Crystal, Case, measured, Functional, Remark, Top optical phonon [cm⁻¹]
t-hafnium oxide, -1.5% uniaxial strain along [100], "unstrained HfO2 (monoclinic, P21/c): highest zone-centre phonon = 774 cm⁻¹ (highest Raman-active mode, Raman spectroscopy)", PET-OMAD-S (machine-learned potential), without LO-TO splitting, 665